At the ωB97M-V/SMD//B3LYP-D4 level, the aqueous oxidation of the Si-H bond of Si-H on the dimer of a nine-atom cage cut from Si(100) and capped with H (a cluster model of silicon) by H2O2 with NH3 (3 further explicit waters, etchant at 1 mol/L, its parts already together, multistep oxidation) (remark: this method missed its lab check; probably too high, as this functional overestimates saddles with a long O-O bond) shows a free energy of the second transition state (formation of the H-O bond with cleavage of the Si-H and O-O bonds) with respect to the isolated reactants at 25 °C of 117.3 kJ mol⁻¹.

According to ωB97M-V/SMD//B3LYP-D4, the aqueous cleavage of the Ti-O bond of Ti(OH)3-OTi(OH)3 (a cluster model of TiO2) by oxalic acid (3 further explicit waters, etchant at 1 mol/L, a path on which the metal first binds the new group) (remark: this method missed its lab check; no saddle was found, so a constrained structure stands in for it; includes the metal's uptake of water; the metal may hold too few waters; forms with a further bridge, which can be much lower, were left out) has a Gibbs energy of the Ti–O bond-forming transition state (TS2) at 25 °C measured from the reactants at infinite separation of -8.3 kJ mol⁻¹.

At the LC-ωPBE-D3(BJ)/SMD//B3LYP-D4 level, the Si–O bond-breaking reaction of water with Si(OSiH₃)₃-OH (a cluster mimicking SiO₂) promoted by aqueous ethane-1,2-diamine (3 further explicit waters, etchant at 1 mol/L, associative path) (remark: this method missed its lab check; in ωB97M-V/SMD it lies below a neighboring minimum, so is no barrier from that side) shows a Gibbs energy ΔG of transition state 2 (transfer of hydrogen) relative to the infinitely separated reactants at 25 °C of 33.3 kJ mol⁻¹.

At the LC-ωPBE-D3(BJ)/SMD//B3LYP-D4 level, the Si–Br bond-breaking reaction of Si(SiH₃)₃–Br, a cluster model for Si following halogen-based etching, with HF₂⁻(aq) (4 further explicit waters, etchant at 1 mol/L, associative path) (remark: this method missed its lab check; no saddle was found, so a constrained structure stands in for it) shows a Gibbs free energy of TS2 (Si–Br bond cleavage) relative to the separated reactants at 25 °C of -10.3 kJ mol⁻¹.

According to ωB97M-V/SMD//B3LYP-D4, the aqueous cleavage of the Si-O bond of Si(OH)3-OB(OH)3⁻ (a cluster model of borosilicate glass) by HF with HCl (3 further explicit waters, etchant at 1 mol/L, its parts already together, associative path) (remark: this method missed its lab check; in ωB97M-V/SMD it lies below a neighboring minimum, so is no barrier from that side) has a Gibbs energy ΔG of transition state 2 (transfer of hydrogen) relative to the infinitely separated reactants at 25 °C of -13.3 kJ mol⁻¹ and a fourth transition-state free energy with respect to infinitely separated reactants (hydrogen transfer, 25 °C) of -13.8 kJ mol⁻¹.

According to DLPNO-CCSD(T)/CBS//B3LYP-D4 plus ωB97M-V/SMD solvation, the aqueous cleavage of the Si-Cl bond of Si(SiH3)3-Cl (a cluster model of silicon after a halogen's etch) by HF (1 further explicit water, etchant at 1 mol/L, associative path) (remark: this method missed its lab check; no saddle was found, so a constrained structure stands in for it; in ωB97M-V/SMD it lies below a neighboring minimum, so is no barrier from that side) has a Gibbs free energy of TS2 (Si–Cl bond cleavage) relative to the separated reactants at 25 °C of 55.4 kJ mol⁻¹.

At the ωB97M-V/C-PCM//B3LYP-D4 level, the Si–N bond-breaking reaction between HF and Si(NH₂)₂(OH)-NHSiH₃ (silicon nitride in the cluster approximation) under aqueous conditions (2 further explicit waters, etchant at 1 mol/L, associative path) (remark: this method missed its lab check; in ωB97M-V/SMD it lies below a neighboring minimum, so is no barrier from that side) shows a Gibbs energy ΔG of transition state 2 (transfer of hydrogen) relative to the infinitely separated reactants at 25 °C of 0.0 kJ mol⁻¹, a TS3 free energy referenced to the free reactants (H transfer, 25 °C) of -4.3 kJ mol⁻¹ and a Gibbs energy change from the isolated reactants to the fifth transition state (H transfer) at 25 °C of -3.5 kJ mol⁻¹.